| crystal | space group | system | method | remark | result |
|---|---|---|---|---|---|
| Sn-substituted ZrO2 with the tetragonal P42/nmc structure and an Sn cation fraction of 18.8% | - | 0 GPa, Zr26Sn6O64 quasirandom supercell, single configuration | DFT-PBEsol | the same calculation in r2SCAN+rVV10 missed its lab check | mean static permittivity (at fixed strain) 66.1; lowest principal static permittivity (at fixed strain) 20.4; middle principal static permittivity (at fixed strain) 83.4; highest principal static permittivity (at fixed strain) 94.4 |
| a-InGaZnO4 model prepared by cooling at 270 K/ps | - | Zn atom (bonded to 4 O; 2.48 Å from the defect) at an O vacancy holding two H (charge +2; as one H on metal and a hydroxyl; the missing O was bonded to 2 In and 2 Ga; nearest metals Ga at 1.8 Å, In at 2.0 Å, Ga at 2.4 Å, In at 2.6 Å and In at 3.7 Å) | HSE06 on r²SCAN geometries | such values missed their lab check; a learned potential made the glass; the sign means little, as η is near 1 | quadrupole coupling C_Q of ⁶⁷Zn -41.9 MHz |
| the (21-31) twin boundary in hcp Hf | - | - | DFT-r2SCAN | this method missed its lab check; may depend on the cell's size; the boundary is a wide layer | grain boundary energy 0.892 J/m²; excess volume per area 0.07 Å |
| cubic Co1 Si2 | Fm-3m, No. 225 | C1 (fluorite) structure, fully relaxed tensile deformation in the [100] direction | RPBE | not checked against measurements; in r2SCAN an instability sets in before the peak | engineering tensile strain at the peak stress 55 % |
| otherwise H-covered Ge(001)-2×1, with its top layer of Si | - | band of the Si-H stretch of SiH bonded to two Ge (one mode per cell) at the reacting site after the step Cl* + H* → HCl(g) (with both atoms from the first of two neighbouring top atoms that aren't dimerised (SiH-Cl and SiH-H); each site atom also has an outer H), 2.6 nm² cell | r²SCAN+rVV10 | the product may have lower forms | mean length of the stretching bonds 1.492 Å; Cartesian force constant between the bond's two atoms (along the bond) 16.4 eV/Å² |
| pristine TiN(100) | - | reaction HCOOH → O2CH* + H* (by O-H scission, with the H going to the surface's N), surface cell area 1.16 nm² | RPBE//r²SCAN+rVV10 | r2SCAN+rVV10 missed its lab check on barriers | activation barrier (from the adsorbed state) 0.01 eV; transition-state energy (relative to the separated reactants) -0.34 eV |
| amorphous SiO2 surface with an OH density of 4.1 nm⁻² | - | reaction [C2H3O2]* + WCl5 → Cl* + [C2H3O2]WCl4 at a full inhibitor layer of acetic acid (bound by AcOH + OH* → C2H3O2* + H2O; 3.4 per nm²), at a gas pressure of 10 Pa, in a 1.45 nm² simulation cell | transition-state theory on r²SCAN+rVV10 | not checked against measurements; one patch of a glass that a learned potential made; the slab has a lower form; with estimated vibrations | Arrhenius activation energy of desorption of the gaseous product (400 °C) 0.74 eV; log10 of the prefactor of desorption of the gaseous product in s⁻¹ (400 °C) 18.1; log10 of the rate constant of desorption of the gaseous product in s⁻¹ (400 °C) 12.5 |
| single W atom on freestanding 1H-WS2 monolayer with two adjacent S vacancies in the top S layer | - | - | RPBE on r²SCAN+rVV10 geometries | the same calculation in r2SCAN+rVV10 missed its lab check | binding energy (at its deepest site, against the free atom, positive if bound) 4.67 eV; energy relative to the free atom (at the transition state for passing through) -1.15 eV; energy relative to an adatom on the pristine sheet (at its deepest site) -3.86 eV; energy relative to an adatom on the pristine sheet (at the transition state for passing through) -0.34 eV |
| monoclinic HfO2 | P21/c | As on Hf's site, charge +1 | DFT-r2SCAN | - | Bader charge of O (mean over 2 atoms 1.8 Å from the defect's centre) -1.25 e; Bader charge of O (mean over 3 atoms 1.9 Å from the defect's centre) -1.25 e; Bader charge of O (one atom 2.0 Å from the defect's centre) -1.29 e; Bader charge of O (one atom 2.9 Å from the defect's centre) -1.28 e; Bader charge of Hf (one atom 3.1 Å from the defect's centre) 2.65 e; Bader charge of Hf (one atom 3.3 Å from the defect's centre) 2.66 e |
| RhAl | Pm-3m | off-center H on Al's site | PBEsol + defect scattering theory | not checked against measurements; may not be converged with the cell's size | residual resistivity in the dilute limit 3.57 μΩ cm per at.% |
| bare RuAl(110) | - | S atom (bonded to O and Cl, and to Al of the surface) of intact adsorbed SOCl2, coverage 1.00 per nm² | r²SCAN ΔSCF on r²SCAN+rVV10 geometries | not checked against measurements; partly dissociated, with a bond stretched by over 18%; at best metastable, as a reacted form is lower | core-level S 2p3/2 binding-energy shift (relative to S bonded to O and 2 Cl in gaseous SOCl2, after adding the adsorbate-free surface's work function) -6.74 eV; initial-state part of the S 2p3/2 shift (relative to S bonded to O and 2 Cl in gaseous SOCl2, after adding the adsorbate-free surface's work function) -2.55 eV; final-state (screening) part of the S 2p3/2 shift (relative to S bonded to O and 2 Cl in gaseous SOCl2, after adding the adsorbate-free surface's work function) -4.19 eV |
| V_O with added N near the a-Al2O3/a-InGaZn4O7 interface | - | 0.2 Å from interface 2 on the amorphous InGaZn4O7 side | DFT-r2SCAN | one site in one model; the glass itself may hold the carrier; includes a wider rearrangement of the stack; the same calculation in HSE06 missed its lab check | transition level above valence band of amorphous InGaZn4O7 (+3/-1) 0.67 eV |
| tetragonal (P42/nmc) Hf0.5Zr0.5O2 with Sc on 3.12% of the cation sites and Ta on 3.12% of the cation sites | - | stress-free, one quasi-random Hf15Zr15ScTaO64 cell | DFT-PBEsol | not checked against measurements | shortest edge of the pseudocubic cell 5.052 Å; middle edge of the pseudocubic cell 5.053 Å; longest edge of the pseudocubic cell 5.173 Å |
| gaseous Zr(NHMe)(OMe)3 | - | name: trimethoxo(methylamido)zirconium | ωB97M-V//ωB97X-D3(BJ) | - | change in the cation's energy on relaxing from the neutral's geometry -0.69 eV |
| Ga–As bond oxidation in Ga(OH)2(H2O)-AsH2 (GaAs model cluster) by aqueous HO2⁻ | - | 3 extra explicit H2O, [etchant] = 1 M, multistep oxidation pathway | ωB97M-V/SMD//B3LYP-D4 | this method missed its lab check; leaves out a competing branch in which the oxidant splits; B3LYP-D4 and ωB97M-V disagree, so the saddle may be misplaced; probably too high, as this functional overestimates saddles with a long O-O bond; the metal has fewer neighbors than in many solids, so may react far more easily than its film; the metal may hold too few waters; ωB97M-V's barriers on metals are below measured ones | Gibbs energy barrier at 25 °C (largest rise from the reactants or any minimum reached first) 101.5 kJ/mol; log10 of the Eyring rate per bond in s⁻¹ (25 °C, 1 mol/L of etchant) -5.0 |
| ionizing electron collision that splits a free BiH molecule to give H + Bi⁺ + 2e | - | - | B2GP-PLYP-D3(BJ)//ωB97X-D3(BJ) | not checked against measurements; an atom's spin-orbit lowering may be too small | thermochemical threshold energy at 0 K 9.35 eV |
| gas-phase dissociative ionization e⁻ + EtCOMe → CH3CHC(O)CH3 + H⁺ + 2 e⁻ | - | parent molecule: 2-butanone | ωB97M-V//ωB97X-D3(BJ) | - | thermochemical threshold energy at 0 K 17.27 eV |
| a-Ga2O3 | - | Ga atom (bonded to 4 O; to 5 O without the defect; 2.31 Å from the defect) at an O vacancy holding one H (charge +1; as H on metal; the missing O was bonded to 4 Ga; nearest metals Ga at 1.8 Å, Ga at 2.1 Å, Ga at 2.2 Å, Ga at 2.3 Å and Ga at 3.4 Å) | DFT-r2SCAN | not checked against measurements; a learned potential made the glass; without the cell's charged background, about 0.2 eV higher per unit of positive charge; with the core hole its sign may differ | initial-state Ga 1s binding-energy shift (relative to its element's mean in the defect-free film) 0.50 eV; initial-state Ga 1s binding-energy shift (relative to the same atom without the defect) 0.42 eV |
| bare W(110) surface | - | pentanenitrile adsorbed, at a gas pressure of 10 Pa, in a 1.13 nm² simulation cell | transition-state theory on rev-vdW-DF2//r²SCAN+rVV10 | this method missed its lab check on desorption | log10 of the equilibrium fractional coverage by the intact molecule, ignoring reactions (250 °C) 0.0 |
| IrH(PF3)4 adsorbed at the (011) face of IrSi with Si termination (axis convention b < a < c) | - | - | rev-vdW-DF2 | - | shortest bond from adsorbate Ir to surface Si 2.55 Å; shortest bond from adsorbate P to surface Si 2.30 Å; longest Ir-P bond length within the adsorbate 2.44 Å; longest F-P bond length within the adsorbate 1.75 Å; Ir-H bond length within the adsorbate 1.63 Å |
| gaseous WH4⁺ | - | doublet, cation of: tungsten tetrahydride | ωB97X-D3(BJ) | - | zero-point energy 0.738 eV; lowest harmonic wavenumber 461 cm-1; highest harmonic wavenumber 2163 cm-1 |
| interstitial O near the interface of amorphous SiO2 on amorphous InGaZnO4 | - | 1.6 Å into the amorphous SiO2 from interface 2, bonded to 2 O at charge +2, bonded to 2 Si at charge -2 | TASK | one site in one model; one charge is only metastable; not converged with the cell's size; its depth differs with its charge; the same calculation in HSE06 missed its lab check | transition level above valence band of amorphous InGaZnO4 (+1/0) -1.32 eV |
| fivefold site of GaF3(01-12) | - | reaction Ga(NMe2)2* + F* + Ga(NMe2)3(g) → Ga(NMe2)3* + GaF(NMe2)2(g) at a top Ga atom (originally bonded to 5 F), 2.01 nm² supercell | ωB97M-V//r²SCAN+rVV10 | not checked against measurements; a state may be metastable | reaction energy of the ligand's uptake -0.53 eV |
| the reaction BI* → B* + I* on Mo(110) | - | - | RPBE//rev-vdW-DF2 | no saddle was found on the path | energy of the proposed path's top above the adsorbed reactant 0.00 eV |